Computed values

Pb4S3Te (Amm2) | TPSS (remark: doubtful: it includes the strain energy of another functional's geometry) | energy of formation: -0.5 eV per atom
ScInN₂ (P3m1) | LAK | energy of formation: -1.0 eV per atom